Calculated properties

## CaCdCu4O6 (space group Pmm2), +1.5% biaxial strain in the (100) plane
r2SCAN meta-GGA results
strain along the (100) plane normal: -0.865 %

## HfO4Sn (space group Cmmm, #65), ε_biax = -0.75% in the (100) plane
r2SCAN meta-GGA results
strain along the (100) plane normal: 0.328 %